silicon monoselenide (space group P1) / r²SCAN+rVV10 / formation energy -0.23 eV per atom
Sr₂Lu₂O₅ (space group Cmc2₁) / r²SCAN / formation energy -3.43 eV per atom
GaSiSb (space group Pmn2₁) / r²SCAN+rVV10 / formation energy -0.07 eV per atom
RhTaMoO₇ (space group P-1) / r²SCAN+rVV10 / formation energy -2.16 eV per atom
Th₈SbAs₃O₄N₄ (space group P3m1) / r²SCAN+rVV10 / formation energy -2.50 eV per atom
CaCu₂O₃ (space group C2/c) / r²SCAN / formation energy -1.54 eV per atom
Ni₃MoO₆ (space group C2) / r²SCAN+U / formation energy -1.39 eV per atom
GaO (space group Pbca) / r²SCAN+rVV10 / formation energy -1.80 eV per atom
Sr₂MnS₃ (space group Pnma) / r²SCAN / formation energy -2.00 eV per atom
RbTlFeCrVO₅(PO₄) (space group C2/m) / r²SCAN+U / formation energy -2.20 eV per atom
Ag2HfIrO5 (space group Cmc21) / r²SCAN / formation energy -1.56 eV per atom
Pb₂TiO₅ (space group P1) / r²SCAN+rVV10 / formation energy -1.97 eV per atom
CaPt₃P₂F₂ (space group C2/m) / r²SCAN / formation energy -1.80 eV per atom
GaTiSbO6 (space group P-31m) / r²SCAN+rVV10 / formation energy -2.30 eV per atom
Sn₂Si (space group P-3) / r²SCAN / formation energy 0.06 eV per atom
Sc₃Ge₂ (space group P6₃/mmc) / r²SCAN / formation energy -0.89 eV per atom
AlRhZrO₅ (space group P2₁/c) / r²SCAN / formation energy -2.66 eV per atom
In₂V₂Te₅ (space group R-3m) / r²SCAN+rVV10 / formation energy -0.49 eV per atom
ZnAl₂GeSe₆ (space group P-4) / r²SCAN+rVV10 / formation energy -0.76 eV per atom
MgCd₂ZnTe₄ (space group I-42m) / HSE06 / formation energy -0.70 eV per atom
Ca₃Zr₄As₃ (space group P4/nmm) / r²SCAN / formation energy -0.95 eV per atom
TiCrMnC (space group P4/mmm) / r²SCAN / formation energy -0.47 eV per atom
In2MoO5 (space group C2/c) / r²SCAN / formation energy -1.82 eV per atom
BaCo2NbN3 (space group Cm) / r²SCAN / formation energy -0.66 eV per atom
PAt₃O₄ (space group Pbcn) / r²SCAN+rVV10 / formation energy -1.12 eV per atom
TaMoO (space group Cmc21) / r²SCAN / formation energy -1.41 eV per atom
V₃PdSb₃ (space group P6₃/mmc) / r²SCAN+rVV10 / formation energy -0.04 eV per atom
Ta₃Mo₃C (space group P4/nmm) / r²SCAN / formation energy -0.26 eV per atom
Li₃IrH₆ (space group P-31m) / r²SCAN / formation energy -0.54 eV per atom
Sc₃AsO₆ (space group P2₁/m) / r²SCAN+rVV10 / formation energy -3.21 eV per atom
LiY (space group P-3m1) / r²SCAN / formation energy 0.10 eV per atom
Ni9Cu3Ge10Si2 (space group Pm) / r²SCAN+rVV10 / formation energy -0.20 eV per atom